Calculations on Fe3Pb (space group P63/mmc) with HSE06 yield a formation energy of 0.17 eV/atom. With r²SCAN, we obtain for BaMgPF (space group P4/nmm) a V/N of 22.1 Å^3/atom. With MACE-MPA-0 (machine-learned potential), we obtain for PdYSi$_2$ (space group R-3m) a V/N of 18.1 Å^3/atom. With r2SCAN+D3(BJ), we obtain for NbBSe (space group R-3m) (+1.5% uniaxial deformation along [1-100], cell otherwise fixed) a lowest optical-branch frequency at the BZ center (negative for an imaginary mode) of 102.0 cm⁻¹. Calculations on Li$_2$RbSbBr$_6$ (space group R-3) with HSE06 yield a formation energy of -1.37 eV/atom. With PBEsol, we obtain for PbLi$_2$SSe$_2$ (space group Cmc2$_1$) (remark: doubtful) a one-third of the trace of the high-frequency dielectric tensor of 7.450 and a directionally averaged long-wavelength refractive index of 2.729. With PET-OMAD-S (machine-learned potential), we obtain for Zn$_4$Cd$_4$S$_5$Se$_3$ (space group R3m) a V/N of 23.1 Å^3/atom. With AM05, we obtain for InAl3O6 (space group R-3) a V/N of 10.3 Å^3/atom. Calculations on BiIn$_2$Au$_2$Sb (space group P-4m2) (ε$_{biax}$ = +3% in the (001) plane) with r2SCAN+SOC yield a D(E) averaged from about 0.2 eV below to about 0.2 eV above E$_F$ of 0.383 states/eV per atom and a direction-averaged in-plane stress σ$_{ip}$ (positive for tension) of 2.504 GPa. Calculations on Sn4GeS5 (space group I4) with r²SCAN yield an electron effective mass m* of 0.25 mₑ. With r²SCAN, we obtain for AlInB$_2$Sb$_2$P$_2$ (space group Pmm2) a mean Sb–neighbor distance (2 nearest neighbors) of 2.376 Å. With r²SCAN, we obtain for MgBaSbF (space group P4/nmm) a formation energy of -2.21 eV/atom.